Calculated properties

formula & case & method & remark & total energy minus the combined energy of 0.5 SrTiO3 and 0.5 CaTiO3, each in the perovskite structure [meV per formula unit] \\
\hline
a (111) superlattice of perovskite SrTiO3 and CaTiO3 & 2 and 2 cation planes in turn, stress-free & LDA & not checked against measurements & 66.4 \\